Simulation summary

[r²SCAN-D4/SMD//B3LYP-D4 with no outer waters] the aqueous equilibrium [Mn(H2O)6]²⁺ + C3H4N2 ⇌ [Mn(C3H4N2)(H2O)5]²⁺ + H2O, ligand, in any protonation state: imidazole (remark: the same calculation in ωB97M-V/SMD missed its lab check; the method's mean absolute error on like measurements is 8.8 log units): log10 of the binding constant at 25 °C = 1.8
[LC-ωPBE-D3(BJ)/SMD//B3LYP-D4 with no outer waters] complexation reaction [BiF2(H2O)5]⁺ + F⁻ → [BiF3(H2O)2] + 3 H2O in water (remark: the same calculation in ωB97M-V/SMD missed its lab check; the method's mean absolute error on like measurements is 8.8 log units): log10 of the binding constant at 25 °C = 20.6